With hybrid DFT (HSE06), we obtain for Hf on Si's site next to interstitial Cu in α-quartz SiO2 (space group P3221) (charge +2, spin 1/2, about C1 symmetry, nucleus: O with 1 Si at 1.67 Å, 1 Cu at 1.89 Å and 1 Hf at 2.02 Å, 1.89 Å from the atom with the most spin) an integrated p spin density inside the atomic PAW sphere of 0.053 electrons.

Calculations on La on Hf's site next to Nb on Hf's site in monoclinic HfO2 (space group P21/c) (charge +2, spin 1, about C1 symmetry, nucleus: O with 2 Hf at 2.04 to 2.09 Å, 1 O at 2.09 Å and 1 La at 2.35 Å, 6.05 Å from the atom with the most spin) with hybrid DFT (HSE06) yield an integrated p spin density inside the atomic PAW sphere of 0.402 electrons.